amorphous Al2O3 with 7.2 OH per nm², reaction O-H* + MoO2Cl2 → O-MoO2Cl* + HCl at a full inhibitor layer of ethanethiol (bound by EtSH + OH* → C2H5S* + H2O; 4.5 per nm²), 1.11 nm² cell | r2SCAN+rVV10 (remark: not checked against measurements; an unconfirmed saddle; one patch of a glass that a learned potential made; the slab has a lower form) | transition-state energy (relative to the separated reactants) 0.35 eV | activation barrier (from the adsorbed state) 1.35 eV
clean (110) surface of molybdenum, reaction AlEt3 → C6H14Al* + H* (by C-H scission; AlEt3 = triethylaluminium) at a full inhibitor layer of aniline (bound by aniline → C6H6N* + ½ H2; 2.6 per nm²), 1.54 nm² of surface per supercell | optB88-vdW//r2SCAN+rVV10 (remark: not checked against measurements) | transition-state energy (relative to the separated reactants) 0.98 eV | activation barrier (from the adsorbed state) 2.12 eV | shift of the transition-state energy by the inhibitor (inhibited less uninhibited surface, each at its best site) 2.71 eV
clean (0001) surface of ruthenium, reaction [C4H7O]* + Ru(chd)(CO)3 → [C4H7O]Ru(chd)(CO)2* + CO (Ru(chd)(CO)3 = tricarbonyl(1,3-cyclohexadiene)ruthenium) at a full inhibitor layer of butanal (bound by butanal → C4H7O* + ½ H2; 3.8 per nm²), less one molecule per cell,, 1.57 nm² of surface per supercell | rev-vdW-DF2//r2SCAN+rVV10 (remark: not checked against measurements; the top may be a constrained point on the way into the layer) | transition-state energy (relative to the separated reactants) 0.27 eV
a-SiN:H ([H] = 20 at.%, cell composition Si₄₄N₆₂H₂₆), reaction Si-H + H2O → Si-OH + H2 of one molecule with one Si-H bond, evaluated at one typical 1.48 Å bond, with the attacked Si centre forming one Si–H bond (1.48 Å) and three Si–N bonds (1.73, 1.74, 1.81 Å), and the displaced H linked to 1 Si | r2SCAN on r2SCAN+rVV10 geometries (remark: barely checked against measurements; the glass is a bond-switching model; probably about 0.2 eV too low, to judge by coupled cluster on molecules) | transition-state energy (relative to the free gas and the empty glass) 1.88 eV | activation barrier (from the molecule's lowest state beside the bond) 2.35 eV
bare W(110), reaction MoCp2H2 → MoH(C5H5)2* + H* (MoCp2H2 = bis(cyclopentadienyl)dihydridomolybdenum) at a full inhibitor layer of acetylacetone (enol) (bound by Hacac → C5H7O2* + ½ H2; 2.7 per nm²), less one molecule per cell,, 1.48 nm² cell | rev-vdW-DF2//r2SCAN+rVV10 (remark: not checked against measurements; an unconfirmed saddle) | transition-state energy (relative to the separated reactants) -2.35 eV | shift of the transition-state energy by the inhibitor (inhibited less uninhibited surface, each at its best site) 2.12 eV
amorphous HfO2, reaction Hf-O + NH3 → Hf-NH2 + H-O of one molecule with one Hf-O bond, at one 2.25 Å bond picked as typical, with the attacked Hf bonded to 6 O, and the leaving O to 3 Hf at angles of 106° and 140° to the bond | r2SCAN+rVV10 (remark: barely checked against measurements; a learned potential made the glass; other bonds change too; probably about 0.2 eV too low, to judge by coupled cluster on molecules; the search is unsure in glasses with a metal; the attacked bond doesn't fully break) | transition-state energy (relative to the free gas and the empty glass) 2.42 eV
a-TiO₂ slab with 4.1 surface OH per nm², reaction O-[C6H11]* + HfCl4 → O-HfCl3* + [C6H11]Cl at a full inhibitor layer of 3-hexyne (bound by hexyne + H* → C6H11*; 2.7 per nm²), less one molecule per cell,, 1.46 nm² of surface per supercell | HSE06-D3(BJ)//r2SCAN+rVV10 (remark: not checked against measurements; from a constrained structure, not a true saddle; one patch of a glass that a learned potential made) | transition-state energy (relative to the separated reactants) -0.03 eV | activation barrier (from the adsorbed state) 2.40 eV
amorphous Si₃N₄ film surface with NH₂ and NH site densities of 4.3 and 4.3 nm⁻², respectively, reaction [CO2]H* + RuO4 → [CO2]ORuO2(OH)* at a full inhibitor layer of HCOOH (bound by HCOOH + NH2* → CHO2* + NH3; 4.3 per nm²), less one molecule per cell,, 1.16 nm² of surface per supercell | rev-vdW-DF2//r2SCAN+rVV10 (remark: not checked against measurements; its edge-sharing tetrahedra may be unusually reactive; one patch of a glass that a learned potential made; the slab has a lower form) | transition-state energy (relative to the separated reactants) 0.17 eV | activation barrier (from the adsorbed state) 0.69 eV | reaction energy (from the separated reactants to the adsorbed products) -1.65 eV
a-SiO₂ slab with 4.1 surface OH per nm², reaction O-H* + MoO2Cl2 → O-MoO2Cl* + HCl at a full inhibitor layer of trimethoxy(phenyl)silane (bound by SiPh(OMe)3 + H* → SiC8H11O2* + CH4O; 2.1 per nm²), 1.45 nm² of surface per supercell | r2SCAN+rVV10 (remark: not checked against measurements; one patch of a glass that a learned potential made; the slab has a lower form) | transition-state energy (relative to the separated reactants) -0.23 eV | activation barrier (from the adsorbed state) 0.50 eV | reaction energy (from the separated reactants to the adsorbed products) -0.48 eV | reaction energy (from the separated reactants to the separated products) -0.19 eV
pristine TiN(100), reaction RuCp2 → C10H9Ru* + H* (by C-H scission, with the H going to the surface's N; RuCp2 = bis(cyclopentadienyl)ruthenium) at a full inhibitor layer of acetic acid (bound by AcOH → C2H3O2* + ½ H2; 5.6 per nm²), 1.78 nm² of surface per supercell | optB88-vdW//r2SCAN+rVV10 (remark: not checked against measurements; a higher saddle may lie on the way) | transition-state energy (relative to the separated reactants) 2.95 eV | activation barrier (from the adsorbed state) 3.58 eV | shift of the transition-state energy by the inhibitor (inhibited less uninhibited surface, each at its best site) 2.64 eV
organosilicate glass (SiCOH) in porous form (methyl:Si = 2:3, cell formula Si₂₇C₁₈O₄₅H₅₄), reaction Si-O + HF → Si-F + H-O of one molecule with one Si-O bond, averaged over 3 representative bonds | rev-vdW-DF2 on r2SCAN+rVV10 geometries (remark: barely checked against measurements; the glass is a bond-switching model; probably about 0.2 eV too low, to judge by coupled cluster on molecules) | transition-state energy (relative to the free gas and the empty glass) 0.90 eV | activation barrier (from the molecule's lowest state beside the bond) 1.32 eV
bare Cu(111), reaction HfCl4 → HfCl3* + Cl* at a full inhibitor layer of pyridine (bound by pyridine → C5H4N* + ½ H2; 4.7 per nm²), 1.48 nm² cell | rev-vdW-DF2//r2SCAN+rVV10 (remark: not checked against measurements; the inhibitors move aside, over an unknown barrier) | transition-state energy (relative to the separated reactants) 0.82 eV | activation barrier (from the adsorbed state) 1.16 eV | shift of the transition-state energy by the inhibitor (inhibited less uninhibited surface, each at its best site) 1.46 eV | reaction energy (from the separated reactants to the adsorbed products) 0.66 eV
phosphosilicate glass with one P to eight Si (modelled as Si32P4O74), reaction P=O + HF → P(F)-OH of one molecule with one P=O bond, at one 1.45 Å bond picked for a low product, with the attacked P bonded to 4 O, and the double bond's O to 1 P | r2SCAN+rVV10 (remark: barely checked against measurements; the glass is a bond-switching model; probably about 0.2 eV too low, to judge by coupled cluster on molecules) | transition-state energy (relative to the free gas and the empty glass) 0.28 eV | activation barrier (from the molecule's lowest state beside the bond) 1.02 eV
a-Ta₂O₅ slab with 4.7 surface OH per nm², reaction MoO2Br2 → MoO2Br* + Br*, 1.27 nm² of surface per supercell | optB88-vdW//r2SCAN+rVV10 (remark: r2SCAN+rVV10 missed its lab check on barriers; a higher saddle may lie on the way; one patch of a glass that a learned potential made; other bonds change too; the saddle may be that of another motion; the slab has a lower form) | transition-state energy (relative to the separated reactants) -1.42 eV
B- and P-doped silica glass with B:P:Si = 3:2:14 (simulated as Si₂₈B₆P₄O₇₅), reaction B-O + HF → B-F + H-O of one molecule with one B-O bond, at a single typical bond 1.36 Å long, where the attacked boron has 3 B–O bonds and the leaving oxygen has 1 O–B and 1 O–Si bonds 124° apart | PBE0-D3(BJ) on r2SCAN+rVV10 geometries (remark: barely checked against measurements; the glass is a bond-switching model; probably about 0.2 eV too low, to judge by coupled cluster on molecules; the attacked bond doesn't fully break) | transition-state energy (relative to the free gas and the empty glass) 0.99 eV | activation barrier (from the molecule's lowest state beside the bond) 1.33 eV
clean (0001) surface of cobalt, reaction [C6H5N]H* + Ru(EtCp)2 → [C6H5N]Ru(EtCp)* + EtCpH (Ru(EtCp)2 = bis(ethylcyclopentadienyl)ruthenium) at a full inhibitor layer of aniline (bound by aniline → C6H6N* + ½ H2; 2.0 per nm²), 1.47 nm² of surface per supercell | r2SCAN+rVV10 (remark: not checked against measurements) | transition-state energy (relative to the separated reactants) 1.79 eV | activation barrier (from the adsorbed state) 2.66 eV | reaction energy (from the separated reactants to the adsorbed products) 1.77 eV | reaction energy (from the separated reactants to the separated products) 0.43 eV
Si₅₂N₅₆H₁₆ model of Si-rich a-SiN:H with 13% hydrogen content, reaction Si-H + H2O → Si-OH + H2 of one molecule with one Si-H bond, lowest value found among bonds of this type | r2SCAN+rVV10 (remark: barely checked against measurements; the glass is a bond-switching model; probably about 0.2 eV too low, to judge by coupled cluster on molecules) | transition-state energy (relative to the free gas and the empty glass) 0.64 eV
hydroxylated w-ZnO(0001) with 5.6 bridging OH nm⁻², reaction O-H* + RuO4 → O-RuO3(OH)*, 1.08 nm² of surface per supercell | rev-vdW-DF2//r2SCAN+rVV10 (remark: r2SCAN+rVV10 missed its lab check on barriers; a higher saddle may lie on the way; the path was followed in a higher electronic state; the polar slab has an unscreened field) | transition-state energy (relative to the separated reactants) -0.55 eV
amorphous SiBCN with 8% H (modelled as Si28B24N54C8H10), reaction B-N + HF → B-F + H-N of one molecule with one B-N bond, mean over 3 typical bonds | rev-vdW-DF2 on r2SCAN+rVV10 geometries (remark: barely checked against measurements; the glass is a bond-switching model; this glass's gap and easiest reactions may be those of defects; probably about 0.2 eV too low, to judge by coupled cluster on molecules; many such bonds gave no path; at some sites the attacked bond doesn't fully break; at some sites a higher saddle may lie on the way) | transition-state energy (relative to the free gas and the empty glass) 0.78 eV | activation barrier (from the molecule's lowest state beside the bond) 0.65 eV
hydroxylated monoclinic ZrO2(-111), with 4.5 bridging OH per nm², reaction O-H* + MoCl5 → O-MoCl4* + HCl at a full inhibitor layer of bis(dimethylamino)dimethylsilane (bound by SiMe2(NMe2)2 + H* → SiC4H12N* + C2H7N; 2.3 per nm²), less one molecule per cell,, 1.33 nm² cell | r2SCAN+rVV10 (remark: not checked against measurements) | transition-state energy (relative to the separated reactants) -1.87 eV | activation barrier (from the adsorbed state) 1.72 eV | shift of the transition-state energy by the inhibitor (inhibited less uninhibited surface, each at its best site) 0.22 eV | reaction energy (from the separated reactants to the adsorbed products) -3.16 eV | reaction energy (from the separated reactants to the separated products) -2.82 eV